Calculated properties

Cl in fcc Cu: grain-boundary diffusion, Σ9 (221)[1-10] symmetric tilt by DFT (r2SCAN) (remark: this method missed its lab check; may depend on the cell's width) => activation energy in the easiest direction minus the bulk's -0.80 eV, activation energy in the easiest direction minus the bulk's, plus the segregation energy -1.58 eV
La diffusion along the Σ5 (210)[001] symmetric tilt grain boundary in fcc Rh by DFT (r2SCAN) (remark: this method missed its lab check; may depend on the cell's width) => activation energy in the easiest direction minus the bulk's 0.66 eV, activation energy in the easiest direction minus the bulk's, plus the segregation energy -2.73 eV